First-principles data

## 3C-SiC in F-43m, Al on Si's site next to interstitial H, 3C polytype, charge 0, Cs symmetry
PBEsol at r²SCAN's lattice results
H-C bond distance at the defect site: 1.128 Å
Al-H bond distance at the defect site: 1.715 Å